Calculated properties

[r2SCAN+D3(BJ)] SeOCl2 in P21/m: median optical excitation energy = 6.590 eV
[SevenNet-0 (machine-learned potential)] orthorhombic iron indium silicide (FeInSi₂) in Cmcm (remark: doubtful: it relaxed to a cell whose proportions differ from the given one's by over 8%): Voigt–Reuss–Hill shear modulus = 15.57 GPa, E_VRH = 44.53 GPa, Poisson's ratio (Voigt–Reuss–Hill average) = 0.430, longitudinal sound velocity vl (polycrystalline) = 4.582 km s⁻¹, vt (polycrystal) = 1.603 km s⁻¹, θD^el = 217.4 K
[DD-r2SCANH] tetragonal LiAgScAlS₄ in I4̄, at the lattice parameters of LiAgAlGaS₄: calculated electronic band gap = 4.2 eV
[MACE-MPA-0 (machine-learned potential)] cubic intermetallic HfZrRuCo in F4̄3m: Voigt–Reuss–Hill shear modulus = 53.63 GPa, E_VRH = 144.5 GPa, C11 = 236.9 GPa, C12 = 118.3 GPa, C44 = 50.12 GPa, Poisson's ratio (Voigt–Reuss–Hill average) = 0.347
[PBEsol] double perovskite Sr₂TiMoO₆ in Fm3̄m: formation energy = -2.9 eV atom⁻¹
[r2SCAN] rhombohedral Au₃NbS₃Se in R3m: effective mass of electrons = 0.24 m0
[r2SCAN] tetragonal intermetallic AuIn₂ in I4/mcm: formation energy = -0.2 eV atom⁻¹; vs observed: AuIn2 (Fm-3m): formation enthalpy = -18 kcal/mol (298.15 K)
[PBEsol] orthorhombic tin indium oxide (Sn₃InO) in Cmcm: formation energy = -0.3 eV atom⁻¹
[HSE06] PtPdSi4 in R-3m (remark: doubtful: it includes the strain energy of another functional's geometry): formation energy = -0.4 eV atom⁻¹
[PBEsol] trigonal BaMg₂P₂O₈ in P3̄, biaxial ε∥ = -3%, (0001) plane: cell volume per atom = 15 Å³/atom
[r2SCAN] monoclinic Lu₆As₃Sb₂Bi in C2/m: D_calc = 9.297 g/cm³, nearest-neighbor distance averaged over all atoms = 2.904 Å, cell parameter a = 18.25 Å, unit-cell parameter b = 4.155 Å, c = 8.384 Å, conventional-cell β = 103.9 degrees
[r2SCAN-L] SrGeH6 in Fm-3m: calculated Eg (direct) = 2.169 eV
[SCAN0] trigonal Pb₃P₂Se₆ in P3̄, -1% axial strain in the [11̄00] direction: calculated electronic band gap = 2.1 eV
[optB88-vdW] triclinic C₁₄H₈Hg₂I₄S₆ in P1̄, biaxial ε∥ = +1.5%, (001) plane: calculated Eg (direct) = 1.935 eV
[r2SCAN] TbYIn2Al4 in P4/mmm: calculated electronic band gap = 0.0 eV
[PBEsol] tetragonal intermetallic Rh₄NiPtZn₆ in I4/mmm: electronic density of states near the Fermi level (within about 0.4 eV) = 0.608 states/eV per atom
[r2SCAN] orthorhombic intermetallic Ti₅Mo in Amm2: electronic density of states near the Fermi level (within about 0.2 eV) = 1.368 states/eV per atom
[HSE06] Mg2VSb3 in Cmc21, on the lattice of Mg2PSb3: magnetic moment = 0.4 μB/atom
[PET-OMat-S (machine-learned potential)] orthorhombic intermetallic Fe₄Co₃Ni in Pmmm (remark: without LO-TO splitting): ω_max(Γ) = 286 1/cm
[WC] Ca2GaNbO6 in I4/m (remark: doubtful): effective mass of electrons = 2.06 m0
[r2SCAN] tetragonal intermetallic CoPt₅ in P4/mmm: electronic density of states near the Fermi level (within about 0.2 eV) = 1.083 states/eV per atom, near-EF spin polarization = -34.79 %, maximum site-projected spin moment = 2.228 μB
[SCAN+rVV10] monoclinic In₂Zr₂Se₃S₃ in Pm: electronic density of states near the Fermi level (within about 0.2 eV) = 0.513 states/eV per atom
[MEAM (force field)] Fe7Al in I4/mmm, +2.4% biaxial strain in the (001) plane: energy difference ΔE with respect to the unstrained lattice = 9.110 meV/atom, mean biaxial stress (tension positive) = 5.105 GPa
[PBEsol] CrHf2Pd in Fm-3m: Poisson's ratio (Voigt–Reuss–Hill average) = 0.342, longitudinal sound velocity vl (polycrystalline) = 4.393 km s⁻¹, vt (polycrystal) = 2.151 km s⁻¹, θD^el = 282.4 K
[PBEsol] tetragonal intermetallic VCu₈ in I4/mmm (remark: not the ground state): cell volume per atom = 12 Å³/atom
[PBEsol] hexagonal sodium barium arsenide (NaBaAs) in P6̄2m: θD^el = 240.3 K
[HSE12s+SOC] fergusonite LuNbO₄, +1% axial strain in the [010] direction: calculated Eg (direct) = 5.742 eV, mh* (harmonic average over directions) = 1.685 m0, energy difference ΔE with respect to the unstrained lattice = 0.779 meV/atom, stress along the uniaxial loading direction (positive for tension) = 2.115 GPa
[r2SCAN+rVV10] monoclinic vanadium molybdenum boride (VMoB₂) in Cc (remark: doubtful: it includes the strain energy of another functional's geometry): total energy with respect to the Amm2-ordered phase = 16.12 meV/atom
[PBEsol] cubic intermetallic AgCu₇ in Fm3̄m: cell volume per atom = 12 Å³/atom
[HSE06] monoclinic Cd₂Ge₃O₈ in C2/m, -1.2% axial strain in the [100] direction: calculated Eg (direct) = 3.662 eV
[r2SCAN0] Na2ScH5 in P4/mmm: calculated electronic band gap = 3.8 eV
[PBEsol] tetragonal intermetallic TaRh in P4/nmm: electronic density of states near the Fermi level (within about 0.2 eV) = 0.858 states/eV per atom